First-principles data

Compound & Theory & Remark & E$_{a}$ for hopping along the step foot [eV] \\
\hline
Mg monomer at a close-packed step on Nb(110) & r²SCAN+rVV10 & this method missed its lab check on barriers; the slab's magnetism may be an artefact & 0.135 \\